DFT results

r2SCAN meta-GGA run on C4GeHfZr2 [P3m1], lattice fixed to that of HfZr2SiC4 finished: average nearest-neighbour interatomic distance = 2.093 Å, average of the 4 shortest interatomic distances from the Ge site = 2.064 Å